Computed values

## Ca4GeS5 (space group I4)
PBEsol results
remark: without LO-TO splitting
highest optical phonon frequency at Γ: 257 cm^-1

## CaLaCu (space group Cmcm)
SevenNet-l3i5 (machine-learned potential) results
remark: without LO-TO splitting
highest optical phonon frequency at Γ: 155 cm^-1

## NaHfS2 (space group R-3m)
HSE06 results
remark: without LO-TO splitting
highest optical phonon frequency at Γ: 337 cm^-1

## LaYInCd (space group F-43m)
r2SCAN results
remark: without LO-TO splitting
highest optical phonon frequency at Γ: 127 cm^-1

## Cd4ZnSeTe4 (space group I-4m2), -2.25% biaxial strain in the (001) plane
Stillinger-Weber (force field) results
remark: without LO-TO splitting
highest optical phonon frequency at Γ: 266 cm^-1

## Hf2AlN3 (space group Immm), on the lattice of Hf2ZrN3
PBEsol results
remark: without LO-TO splitting
highest optical phonon frequency at Γ: 566 cm^-1

## CoPtSi2 (space group Pmn2_1)
PBEsol results
remark: without LO-TO splitting
highest optical phonon frequency at Γ: 487 cm^-1

## YNiHgGe2 (space group I-4m2), +0.75% biaxial strain in the (001) plane
HSE06 results
remark: without LO-TO splitting
highest optical phonon frequency at Γ: 281 cm^-1

## Ca2MgY (space group P4mm)
PBEsol results
remark: without LO-TO splitting
highest optical phonon frequency at Γ: 210 cm^-1

## CdZn4O2Te3 (space group R3m)
PBEsol results
remark: without LO-TO splitting
highest optical phonon frequency at Γ: 510 cm^-1

## Cu2HfAs2 (space group P-3m1)
HSE12s results
remark: without LO-TO splitting
highest optical phonon frequency at Γ: 220 cm^-1

## Bi2Pd (space group I4/mmm)
PET-OMAD-S (machine-learned potential) results
remark: without LO-TO splitting
highest optical phonon frequency at Γ: 106 cm^-1

## SrCa4O5 (space group C2/m)
MACE-MPA-0 (machine-learned potential) results
remark: without LO-TO splitting
highest optical phonon frequency at Γ: 450 cm^-1

## TlTeH (space group P-1)
rVV10 results
remark: without LO-TO splitting
highest optical phonon frequency at Γ: 4195 cm^-1

## ZrIrLiAl (space group F-43m), on the lattice of ZrIrCuAl
SevenNet-l3i5 (machine-learned potential) results
remark: without LO-TO splitting
highest optical phonon frequency at Γ: 346 cm^-1

## SrB2O4 (space group Cccm), on the lattice of CaB2O4
r2SCAN results
remark: without LO-TO splitting
highest optical phonon frequency at Γ: 1271 cm^-1

## B19 TiPt (space group Pmma), +2% biaxial strain in the (001) plane
r2SCAN results
remark: without LO-TO splitting
highest optical phonon frequency at Γ: 237 cm^-1

## Ba2CaTaO6 (space group C2/m)
PBEsol results
remark: without LO-TO splitting
highest optical phonon frequency at Γ: 755 cm^-1

## CaMnF6 (space group R-3), +0.5% biaxial strain in the (0001) plane
HSE06 results
remark: without LO-TO splitting
highest optical phonon frequency at Γ: 654 cm^-1

## Ga4AlN5 (space group I-4m2)
PET-MAD-S 1.6 (machine-learned potential) results
remark: without LO-TO splitting
highest optical phonon frequency at Γ: 775 cm^-1

## Rb2HOCl (space group P2_1/m)
r2SCAN results
remark: without LO-TO splitting
highest optical phonon frequency at Γ: 3773 cm^-1

## CsKH2 (space group R3m)
SevenNet-0 (machine-learned potential) results
remark: without LO-TO splitting
highest optical phonon frequency at Γ: 654 cm^-1

## Ag2ZnGeTe4 (space group I-42m)
LDA results
remark: without LO-TO splitting
highest optical phonon frequency at Γ: 219 cm^-1

## In3GaAlP5 (space group R3m), on the lattice of In3GaAlAs5
PET-MAD-S 1.6 (machine-learned potential) results
remark: without LO-TO splitting
highest optical phonon frequency at Γ: 403 cm^-1